Simulation summary

Within HSE06, FePb2C6N6 (P-3) is found to have a theoretical smallest direct gap of 4.766 eV.